amorphous SiO2 with 4.1 OH per nm², carrying the product of O-H* + RuCp2 → O-Ru(C5H5)* + CpH, reaction Ru(C5H5)* + H2 → RuH* + CpH, 1.45 nm² cell, gas at 10 Pa; transition-state theory on HSE06-D3(BJ)//r2SCAN+rVV10 (remark: not checked against measurements; a lower path may exist; a structure isn't fully relaxed; one patch of a glass that a learned potential made; the precursor's own reaction is doubtful; the product can fall back, so it assumes a further step that takes 1 s; the slab has a lower form); log10 of the net rate per site in s⁻¹, ignoring competing reactions (150 °C) -14.6; log10 of the net rate per site in s⁻¹, ignoring competing reactions (250 °C) -13.9; log10 of the net rate per site in s⁻¹, ignoring competing reactions (350 °C) -13.5; log10 of the net rate per site in s⁻¹, ignoring competing reactions (450 °C) -13.2
aqueous half-reaction [VOCl(H2O)4]⁺ + e⁻ ⇌ [VCl(OH)2(H2O)3]; ωB97M-V/SMD//B3LYP-D4 with no outer waters and a literature proton hydration energy (remark: this method missed its lab check; the method's mean absolute error on like measurements is 0.49 V); standard reduction potential vs SHE 0.50 V
isolated slab with 5 metal-atom layers built from bulk P42/nmc ZrO$_{2}$ in the (101) orientation, indexed on a 3.6 × 3.6 × 5.2 Å cell, with 5 H2O taken up on each face per 45 Å² cell; r2SCAN on r2SCAN+rVV10 geometries (remark: not checked against measurements); energy relative to the bulk monoclinic (P21/c) phase and free H2O at 0 K -76.8 meV per cation; energy of the crystal that it was cut from relative to the bulk monoclinic (P21/c) phase 79.8 meV per cation
Zr$_{2}$CuSi$_{4}$ (Cmcm, No. 63), r2SCAN structure, axes c < a < b; r2SCAN; product ρλ of resistivity and mean free path (constant mean free path, along a) 17.0 ×10⁻¹⁶ Ω m²; product ρλ of resistivity and mean free path (constant mean free path, along b) 51.2 ×10⁻¹⁶ Ω m²; product ρλ of resistivity and mean free path (constant mean free path, along c) 20.6 ×10⁻¹⁶ Ω m²; product ρλ of resistivity and mean free path (constant mean free path, from the conductivity's mean over directions) 23.6 ×10⁻¹⁶ Ω m²
single Ni adatom on θ-TaN(0001), with a full layer of NH in the places of the next N; RPBE (remark: the same calculation in r2SCAN+rVV10 missed its lab check on barriers; an idealized termination); hopping diffusion barrier in the easiest direction 0.584 eV
InGaZnO$_{4}$ (amorphous, quench rate = 3 K/ps), Ga atom (neighbours O at 1.86, 1.86 and 1.87 Å; H at 1.54 Å; nearest metal Zn at 2.85 Å; 1.54 Å from the defect) at an O vacancy holding one H (charge -1; as H on metal; the missing O was bonded to 2 Ga and 1 Zn; nearest metals Ga at 1.6 Å, Zn at 1.7 Å, Ga at 2.1 Å, Ga at 3.1 Å and Zn at 3.5 Å); r2SCAN (remark: not checked against measurements; a learned potential made the glass; it may ionize in a larger cell; metals trap two of the electrons, and in HSE06 such forms are almost never as stable as charge +1; without the cell's charged background, about 0.2 eV higher per unit of positive charge; with the core hole its sign may differ); initial-state Ga 1s binding-energy shift (relative to its element's mean in the defect-free film) -0.06 eV; initial-state Ga 1s binding-energy shift (relative to the same atom without the defect) -0.22 eV
thermal ALD of Ru on Ru(0001) from Ru(acac)2(CO)2, then CH3CH2I, then H2, doses: 10 Pa for 2 s then 100 Pa for 10 s then 100 Pa for 10 s, with 5 s purges, acac: acetylacetonate; a mean-field microkinetic model on r2SCAN+rVV10//rev-vdW-DF2 (worse than guessing on published processes) (remark: this model missed its lab check; the model has no sink for the precursor's carbon, so any that stays limits growth; self-limited growth, with solid C favoured); net Ru growth per cycle (200 °C) 0.51 atoms/nm²
Hf$_{0.5}$Zr$_{0.5}$O$_{2}$ (polar orthorhombic, No. 29) doped with Gd and Ta on 3.12% and 3.12% of the cation sites respectively, stress-free, one quasi-random Hf15Zr15GdTaO64 cell, uniform polarization reversal with oxygen crossing the cation planes, through Pbcm; r2SCAN (remark: not checked against measurements); switching barrier 159.0 meV per formula unit; energy of the reversed state relative to the start, with the dopants left in place 0.9 meV per formula unit; spontaneous polarization (half the charge switched along c) 68.7 μC/cm²
gas-phase dissociation AlH2(OEt)⁻ → AlH(OEt) + H⁻; ωB97M-V//ωB97X-D3(BJ) (remark: not checked against measurements); dissociation energy at 0 K 2.91 eV
[Ni(NH$_{3}$)$_{2}$(OH)(H$_{2}$O)$_{3}$]⁺(aq), octahedral, triplet; ωB97M-V/SMD//B3LYP-D4 with no outer waters; intrinsic atomic orbital charge on Ni 1.35 e; mean intrinsic atomic orbital charge per ammonia ligand 0.13 e; mean intrinsic atomic orbital charge per water ligand 0.04 e; intrinsic atomic orbital charge on the hydroxide ligand -0.75 e; intrinsic atomic orbital charge on the most positive H 0.429 e; spin population on Ni 1.75
a-In–Ga–Zn–O with cation ratio In:Ga:Zn = 1:1:4, O atom (bonded to 2 In and 1 Ga; 3.28 Å from the defect) at an O vacancy (charge +2; the missing O was bonded to 2 In and 2 Zn; nearest metals Zn at 2.4 Å, In at 2.4 Å, In at 2.4 Å, Zn at 2.9 Å and Zn at 3.4 Å); r2SCAN (remark: not checked against measurements; a learned potential made the glass; without the cell's charged background, about 0.2 eV higher per unit of positive charge; with the core hole its sign may differ); initial-state O 1s binding-energy shift (relative to its element's mean in the defect-free film) 0.04 eV; initial-state O 1s binding-energy shift (relative to the same atom without the defect) 0.31 eV
monoclinic HfO$_{2}$($\bar{1}$11) hydroxylated to 2.3 bridged and 2.3 terminal OH groups/nm², Hf atom (in C12H15HfO; bonded to O and 10 C, and to O of the surface) of the adsorbed product of the step O-Hf(MeCp)2(OMe)* + H2O → O-Hf(MeCp)2(OH)* + MeOH (earlier: Hf(MeCp)2Me(OMe) binds at O-H and loses Me as CH4), coverage 0.76 per nm²; PBEsol ΔSCF on r2SCAN+rVV10 geometries (remark: not checked against measurements; the product may have lower forms; less sure for a transition metal in a compound); core-level Hf 4f7/2 binding-energy shift (relative to Hf bonded to O and 11 C in gaseous Hf(MeCp)2Me(OMe)) 0.39 eV
F on O's site in amorphous In-Ga-Zn oxide (In:Ga:Zn = 2:1:2), at an O site originally bonded to Zn at 2.01 Å, In at 2.08 Å, In at 2.19 Å, In at 2.24 Å, Fermi level at the conduction band minimum, against ½F2 and ½O2; r2SCAN (remark: a learned potential made the glass; not checked against measurements; one site in one model); formation energy (charge +1) -0.77 eV
hydroxylated α-Al$_{2}$O$_{3}$(0001) surface with 15.3 bridging OH groups per nm², band of the O-H stretch of hydrogen-bonded OH bonded to two Al (one mode per cell) at the reacting site before the step O-H* + MoF6 → O-MoF5* + HF, 1.4 nm² cell; PBEsol (remark: not checked against measurements; rough, from few k-points); infrared intensity (per cell, summed over both in-plane directions) 700 km/mol
the aqueous cleavage of the Si-O bond of SiF3-OSiH3 (a cluster model of SiO2) by HF, 3 further explicit waters, etchant at 1 mol/L, associative path; ωB97M-V/C-PCM//B3LYP-D4 (remark: this method missed its lab check); Gibbs energy of the fourth transition state relative to the separated reactants (Si-O breaks and H transfer, 25 °C) 42.5 kJ/mol; Gibbs energy of the product complex relative to the separated reactants (25 °C) 7.7 kJ/mol
β-Si$_{3}$N$_{4}$(0001) covered with NH$_{2}$ (6.0 nm⁻²) and NH (6.0 nm⁻²), band of the Si-N stretch of NH2 bonded to Hf and Si (mixed with the motion of the slab's own bonds; one mode per cell) at the reacting site after the step N-H* + Hf(NMe2)4 → N-Hf(NMe2)3* + HNMe2, 1.5 nm² cell; r2SCAN+rVV10 (remark: the product may have lower forms); mean length of the stretching bonds 1.760 Å; Cartesian force constant between the bond's two atoms (along the bond) 16.8 eV/Å²; share of the named motion in the band 67 %